| crystal | space group | theory | result |
|---|---|---|---|
| SnTa3S6 | P63/mcm | r2SCAN | ε<sub>2</sub>^inter(3 eV) 8.6; ε<sub>2</sub>^inter(5 eV) 12 |
| Dy(H<sub>2</sub>PO<sub>2</sub>)<sub>3</sub> | C2/m, no. 12 | r2SCAN+rVV10 | Bader volume averaged over Dy sites 13.6 Å³; Bader volume averaged over H sites 9.9 Å³; Bader volume averaged over P sites 4.9 Å³; Bader volume averaged over O sites 18.2 Å³ |